Calculated properties

The (110) surface of HfZrMoIr [F-43m] (11.5 Å film) was studied in TASK, where its WF equals 3.75 eV.